sapphire (Al₂O₃), C interstitial, defect charge of +2 by r2SCAN (remark: such values missed their lab check; metastable, as the same atoms form a lower defect) -> initial-state shift in O 1s core-electron binding energy (ΔCEBE) from its perfect-crystal value, for a single atom 3.0 Å from the defect center 0.82 eV, initial-state shift in O 1s core-electron binding energy (ΔCEBE) from its perfect-crystal value, for a single atom 3.5 Å from the defect center 1.02 eV, initial-state shift in O 1s core-electron binding energy (ΔCEBE) from its perfect-crystal value, for a single atom 3.8 Å from the defect center 1.13 eV, initial-state shift in O 1s core-electron binding energy (ΔCEBE) from its perfect-crystal value, for a single atom 3.9 Å from the defect center 1.11 eV, initial-state shift in O 1s core-electron binding energy (ΔCEBE) from its perfect-crystal value, for a single atom 4.1 Å from the defect center 1.02 eV
BN (space group F-43m), P on N's site at the coherent twin boundary on (111), a rotation twin, charge 0 by PBEsol on r2SCAN geometries (remark: not checked against measurements) -> ΔE_seg (site adjacent to the fault plane, nearest position, negative = segregation favored) -0.111 eV
gas-phase dissociative electron attachment e⁻ + Sn(OH)(dmap) → Sn(dmap) + OH⁻, dmap: 1-dimethylamino-2-propoxo by PBE0-D3(BJ)//ωB97X-D3(BJ) (remark: not checked against measurements) -> thermochemical threshold Eth(0 K) 2.40 eV
a free-standing (10-10) film of 6 cation layers cut from wurtzite (P63mc) AlN, 2×1 cell, with 3 H2O taken up on each face per 31 Å² cell by LDA on r2SCAN+rVV10 geometries (remark: not checked against measurements) -> energy with respect to bulk wurtzite (P63mc) and gas-phase H₂O at 0 K -307.2 meV per cation
the gas-phase dissociative electron attachment e⁻ + i-C3F7OCH3 → CF3CF(O)CF3⁻ + CH3, parent molecule: heptafluoroisopropyl methyl ether by PBE0-D3(BJ)//ωB97X-D3(BJ) (remark: not checked against measurements) -> thermochemical threshold Eth(0 K) -0.58 eV
bare Rh(111), Cl atom (bonded to Si; one of 2 alike) of intact adsorbed Si2Cl6, coverage 1.01 per nm² by RPBE ΔSCF on r2SCAN+rVV10 geometries (remark: not checked against measurements; at best metastable, as a reacted form is lower; a charge-transfer final state, so the main line may lie higher) -> Cl 2p3/2 BE shift (after adding the work function of the surface without adsorbates, reference: Cl attached to Si in Si₂Cl₆ vapor) -1.65 eV
the gas-phase dissociative electron attachment e⁻ + NbCl5(CO) → NbCl4(CO)⁻ + Cl by ωB97M-V//ωB97X-D3(BJ) (remark: not checked against measurements) -> thermochemical threshold Eth(0 K) -0.36 eV
Ni/Si-terminated NiSi(111) with one Ni atom 0.5 Å below the surface replaced by Cl, indexed with b < a < c, Cl off-site after relaxation by r2SCAN+rVV10 on rescaled rev-vdW-DF2 geometries (remark: the same calculation in rev-vdW-DF2 missed its lab check on pure metals; metastable, as the impurity lies lower away from the site; reference state: metastable, as a structure with a displaced host atom lies over 1 eV lower) -> segregation energy relative to the equivalent site 4.0 Å below the surface (negative if this site is favored) -4.71 eV
HCHO(ads) → HCO(ads) + H(ads) on TiN(100) with mixed N/Ti termination by r2SCAN+rVV10//rev-vdW-DF2 (remark: not checked against measurements) -> energy change of the surface reaction, each species adsorbed on its own 1.11 eV
In₂O₃ (Ia-3) doped with silicon to 9.5×10²⁰ cm⁻³ (3.12% of the indium sites), periodic array of neutral dopants, site beside 6 O, at the undoped r2SCAN lattice, a competing form, moved to the site beside 6 O, site symmetry 2 by r2SCAN (remark: not checked against measurements) -> energy relative to the preferred form with site symmetry -3 0.14 eV, average bond length around Si 2.030 Å, shortest distance from Si to an atom in its first coordination shell 1.692 Å, largest distance from Si to a nearest neighbor 2.701 Å, Si off-centering distance 0.32 Å
AlH₂I adsorbed on RhAl(110) exposing both Al and Rh atoms by rev-vdW-DF2 (remark: this method missed its lab check; a bond is so stretched that an adsorbate may be little more than its pieces; some starts fell apart, so it may be short-lived) -> adsorption energy ΔE_ads (exothermic negative) -3.22 eV, energy of formation from Al(s), HI(g) and H₂(g) -3.27 eV
water-induced Nb–N bond breaking at an oxidized niobium nitride surface under aqueous conditions (cluster model: NbO(OH)₂-NHNbO(OH)₂), model with 3 extra explicit waters, bond hydrolysis in pure water by PBE0-D3(BJ)/SMD//B3LYP-D4 (remark: this method missed its lab check; the metal has fewer neighbors than in many solids, so may react far more easily than its film; the metal may hold too few waters; ωB97M-V's barriers on metals are below measured ones; forms with a further bridge, which can be much lower, were left out) -> maximum Gibbs energy rise from the reactants or any minimum to a later transition state at 25 °C 27.0 kJ/mol, log₁₀(k_TST/s⁻¹) per bond (pure H₂O, 25 °C) 8.1
Ta(NtBu)(NEt2)3 adsorbed on Si(111), with one H on each top Si atom, intact molecule, surface coverage 0.65 nm^-2 by ωB97M-V//r2SCAN+rVV10 (remark: not checked against measurements) -> adsorbate binding energy Eb (more negative = stronger binding) -0.92 eV
zinc blende Ge₀.₅Si₀.₅, substitutional Au impurity at the Si site, ordered cell, defect charge -1, defect density 1e20 cm⁻³, scattering by free carriers not included by HSE06 (partly with r2SCAN force constants) + T-matrix and Boltzmann transport (remark: the same calculation in r2SCAN missed its lab check on dopants that give free carriers; rough, as its electronic state depends on the k-points; the real, disordered material conducts heat much less well; the force constants are rough) -> mean phonon-defect scattering rate τ⁻¹ at 0.5 THz from the mass perturbation VM alone 0.055 ns⁻¹, mean phonon-defect scattering rate τ⁻¹ at 1 THz from the mass perturbation VM alone 1.2 ns⁻¹, mean phonon-defect scattering rate τ⁻¹ at 1.5 THz from the mass perturbation VM alone 13 ns⁻¹, mean phonon-defect scattering rate τ⁻¹ at 2 THz from the mass perturbation VM alone 180 ns⁻¹, mean phonon-defect scattering rate τ⁻¹ at 3 THz from the mass perturbation VM alone 55 ns⁻¹, mean phonon-defect scattering rate τ⁻¹ at 4 THz from the mass perturbation VM alone 38 ns⁻¹
surface reaction BO(ads) → B(ads) + O(ads) on Si-terminated CoSi₂(111) by optB88-vdW//rev-vdW-DF2 (remark: the same calculation in rev-vdW-DF2 missed its lab check; only an estimate, as no saddle converged) -> ETS − EIS, with the adsorbed reactant as initial state 1.93 eV
InGaZnO4 (space group P2/m), interstitial Ga, Ga and Zn ordered in rows, charge +2, spin 1/2, about Cs symmetry, nucleus: O with 1 Zn at 2.04 Å and 3 In at 2.10 to 2.16 Å, 2.1 Å from the atom with the most spin, mean of 2 alike by DD-PBE0 on HSE06 geometries (remark: this charge is never the stable one; the sign means little, as η is near 1) -> oxygen-17 quadrupole coupling constant (QCC) -1.81 MHz
Cu₂O(100) slab with 5.6 bridge-bonded OH per nm² (native Cu oxide model), reaction O-H* + HfCpCl3 → O-Hf(C5H5)Cl2* + HCl (HfCpCl3 = trichloro(cyclopentadienyl)hafnium), A = 1.43 nm², P = 10 Pa by transition-state theory on rev-vdW-DF2//r2SCAN+rVV10 (remark: this method missed its lab check on sticking probabilities) -> common logarithm of the rate coefficient for the reverse process (per second) at 250 °C 9.5, decadic logarithm of the reaction probability per incident molecule at 250 °C -2.0
GaP (space group F-43m), Sb on P's site at the intrinsic stacking fault on (111), charge 0 by PBEsol on rescaled r2SCAN geometries (VASP) (remark: not checked against measurements) -> ΔE_seg (site adjacent to the fault plane, nearest position, negative = segregation favored) -0.037 eV
tetragonal (P42/nmc) HfO2 with Pb on 3.12% of the cation sites and compensating vacancies on 1.56% of the O sites, stress-free, one quasi-random Hf31PbO63 cell by PBEsol (remark: the same calculation in r2SCAN+rVV10 missed its lab check; the tetragonal cell is distorted, and is tetragonal only on average) -> tr(ε^S)/3 (static, relative) 29.8, minimum principal static dielectric constant (clamped, constant strain) 24.2, middle eigenvalue of the static dielectric tensor at fixed strain 32.0, largest eigenvalue of the static dielectric tensor at fixed strain 33.2
amorphous indium gallium zinc oxide with an atomic ratio of In:Ga:Zn = 3:1:2, O atom (bonded to 2 In and 1 Ga; to 1 In, 1 Ga and 1 Zn without the defect; 2.64 Å from the defect) at interstitial H (charge -1; as H on metal; nearest metals Zn at 1.7 Å, In at 1.9 Å, Ga at 2.4 Å, Zn at 3.2 Å and In at 3.3 Å) by r2SCAN (remark: such values missed their lab check; a learned potential made the glass; usually not the lowest form at this charge) -> ¹⁷O NMR quadrupolar coupling parameter C_Q 4.82 MHz, η (EFG) 0.81
gaseous Ge(OH)(Me-amd), name: (N,N'-dimethylacetamidinato)(hydroxo)germanium by PBE0-D3(BJ)//ωB97X-D3(BJ) (remark: not checked against measurements) -> vertical ionisation energy (VIE) 7.97 eV, AIE 7.41 eV, EA_ad (rearranged anion structure) 0.07 eV, vertical detachment energy (VDE) of the structurally rearranged anion 1.04 eV
gas-phase reaction Co(CO)4 → Co(CO)3 + CO by a collision-limit estimate on CCSD(T)//PBE0-D3(BJ) (remark: not checked against measurements) -> upper-limit estimate of log10(k∞ / s⁻¹) at T = 200 °C 2.2, upper-limit estimate of log10(k∞ / s⁻¹) at T = 300 °C 4.9, upper-limit estimate of log10(k∞ / s⁻¹) at T = 400 °C 6.8
amorphous In-Ga-Zn oxide (In:Ga:Zn = 2:1:2), In atom (bonded to 4 O; to 5 O without the defect; 2.50 Å from the defect) at an O vacancy holding one H (charge +1; as H on metal; the missing O was bonded to 3 In and 1 Ga; nearest metals Ga at 1.8 Å, In at 2.4 Å, In at 2.5 Å, In at 2.5 Å and Ga at 3.6 Å) by r2SCAN (remark: such values missed their lab check, which had only other elements; a learned potential made the glass) -> ¹¹⁵In NQCC (C_Q) -255 MHz, η (EFG) 0.87
the gas-phase dissociative electron attachment e⁻ + MnH(CO)4 → Mn(CO)4 + H⁻ by r2SCAN-D4//ωB97X-D3(BJ) (remark: not checked against measurements; a ground state's spin is unsure) -> thermochemical threshold Eth(0 K) 2.02 eV
B19 WIr, single-crystalline, specularity parameter p = 0, average over crystal orientations by r2SCAN + a Boltzmann size-effect model (remark: not checked against measurements; its bulk resistivity comes from a calculation that missed its lab check) -> resistivity at 295 K for a film thickness of 5 nm 19.8 μΩ cm, resistivity at 295 K for a film thickness of 10 nm 15.7 μΩ cm, resistivity at 295 K for a film thickness of 20 nm 13.6 μΩ cm, resistivity at 295 K for a film thickness of 50 nm 12.4 μΩ cm
gas-phase reaction In(NEt2)3 + H2O → In(NEt2)2(OH) + HNEt2 by transition-state theory on ωB97M-V//PBE0-D3(BJ) (remark: not checked against measurements; the saddle lies below the separated products; the reactants first form a complex; the barrier from the reactants' complex may be much higher; at the collision or kT/h limit) -> log10 of the effective first-order rate constant in s⁻¹ for 100 Pa of coreactant at 200 °C 7.0
elementary step CH₃C(CH₂)CHC(CH₃)CH₂O* + O* → CH₃C(CH)CHC(CH₃)CH₂O* + OH* on Ru(0001) by rev-vdW-DF2 -> TS C···H distance (bond cleavage) 1.47 Å, d(H–O) at the transition state for the incipient bond 1.28 Å, imaginary frequency of the transition state (magnitude, rigid slab) 1570 cm⁻¹, net Bader charge of the adsorbate at the transition state -1.67 e, ZPE correction to the forward barrier -0.15 eV
neutral Cr atom interacting with a neutral Lu atom in vacuum, lowest state identified, spin-unrestricted SCF by scalar-relativistic r2SCAN -> Nα − Nβ at R = 0.7 Å 1, Nα − Nβ at R = 0.8 Å 1, Nα − Nβ at R = 0.9 Å 1, Nα − Nβ at R = 1 Å 1, Nα − Nβ at R = 1.1 Å 1, Nα − Nβ at R = 1.2 Å 1
surface of dried amorphous SiO₂, with exposed Si atoms under strain and 1.4 free OH per square nanometre, C atom (in C3H6O; bonded to 3 H and C; 0.3 Å above the adsorbate-free surface's top heavy atom) of reacted acetone (inserted into a surface Si-O bond), surface coverage 0.69 nm⁻² by r2SCAN ΔSCF on r2SCAN+rVV10 geometries (remark: its lab check passed, but had no case like this; one small patch, and a learned potential made the glass; the surface is metastable, as it has a lower form; other products may be lower) -> C 1s BE (vs. E_vac of the adsorbate-free surface, one-point calibration to experiment) 290.17 eV
Co(0001) with 1 ML of H in fcc hollow sites, reaction SiMe3(NMe2) → C5H14NSi* + H* (by C-H scission; SiMe3(NMe2) = (dimethylamino)trimethylsilane), in-plane cell area 0.84 nm² by r2SCAN+rVV10 (remark: not checked against measurements; its electronic state is in doubt) -> ΔE_rxn (separated reactants → adsorbed products, surface annealed) 1.06 eV
the reaction SiI2CH2CHCH2* → SiICH2CHCH2* + I* on Si-terminated NiSi2(111) by harmonic transition-state theory on rev-vdW-DF2 (remark: this method missed its lab check on barriers) -> log10 of the forward rate constant in s⁻¹ at 200 °C 8.1, log10 of the forward rate constant in s⁻¹ at 300 °C 8.9, log10 of the forward rate constant in s⁻¹ at 400 °C 9.5, base-10 logarithm of the per-site reverse rate constant in s⁻¹ at 300 °C and unit coverages 5.6
amorphous In-Ga-Zn oxide (In:Ga:Zn = 1:2:1), O atom (bonded to 1 Ga and 2 Zn; 3.36 Å from the defect) at an O vacancy holding one H (charge +1; as H on metal; the missing O was bonded to 1 Ga and 3 Zn; nearest metals Zn at 1.7 Å, Zn at 1.9 Å, Zn at 2.1 Å, Ga at 2.7 Å and In at 3.5 Å) by r2SCAN (remark: not checked against measurements; a learned potential made the glass; without the cell's charged background, about 0.2 eV higher per unit of positive charge; with the core hole its sign may differ) -> initial-state contribution to the O 1s binding energy shift from the average over O atoms in the defect-free film -0.59 eV, initial-state O 1s core-level shift (CLS) from the same atom's binding energy in the pristine structure 0.04 eV